r²SCAN predicts that Sc4GeS3 (I4/mmm) has a states at the Fermi level of 0.37 per eV per atom.
r2SCAN+rVV10 predicts that triclinic CuIn2SSe3 (P1) has an interband ε2 (0.5 eV) of 15, an interband ε2 (0.75 eV) of 7.8, an interband ε2 (1 eV) of 2.6, an interband ε2 (1.25 eV) of 1.3, an interband ε2 (1.5 eV) of 0.83 and an interband ε2 (2 eV) of 0.90.
r²SCAN gives orthorhombic Sc-Pd-Au compound Sc4PdAu3 (Pmmm) a nearest neighbours (Sc–Pd) of 2.87 Å and a nearest neighbours (Sc–Au) of 2.89 Å.
r2SCAN+rVV10 gives C20H20Cl2MnN4O2 (P-1) a volume of 9.7 Å³/atom.
r²SCAN predicts that cubic Yb3TlN (ytterbium thallium nitride) (Pm-3m) has an interband ε2 (0.5 eV) of 45, an interband ε2 (0.75 eV) of 20, an interband ε2 (1 eV) of 9.1, an interband ε2 (1.25 eV) of 6.4, an interband ε2 (1.5 eV) of 6.9 and an interband ε2 (2 eV) of 8.8.
r²SCAN predicts that LiMgCd6 (P-6m2) has a mean interband ε2 from 800 to 2500 nm of 60.
r2SCAN+rVV10 predicts that Ca11ZnSb9 (Iba2) has a density of 4.39 g/cm³.
r²SCAN predicts that CaBe13 (Fm-3c) has a plasma frequency of 3.05 eV, a rms Fermi velocity of 5.70 ×10⁵ m/s and a resistivity times mean free path of 31.3 ×10⁻¹⁶ Ω m².
r²SCAN gives monoclinic La-Fe-Au compound La3FeAu (C2/m) a states at Fermi level with spin-orbit coupling of 0.89 per eV per atom.
r²SCAN predicts that hexagonal Sc-Rh-Sn compound ScRh6Sn4 (P-6m2) has an electrons per atom (filled shells, Sn 5p) of 2.6 and a band centre from the Fermi level (filled shells, Sn 5p) of -3.60 eV.
r²SCAN predicts that orthorhombic Ba-Ag-Al compound Ba3AgAl4 (Pmmn) has an elastic constant (C44) of 0.3 GPa, an elastic constant (C55) of 24.2 GPa and an elastic constant (C66) of 16.2 GPa.
r2SCAN+rVV10 shifted to the HSE06 gap gives rhombohedral Ca3SnCl8 (calcium tin chloride) (R-3m) a refractive index at long wavelengths of 1.81, an electronic permittivity of 3.28, a refractive index at 589 nm of 1.86, a birefringence at long wavelengths of 0.072, a birefringence at 589 nm of 0.077 and a Abbe number of 26.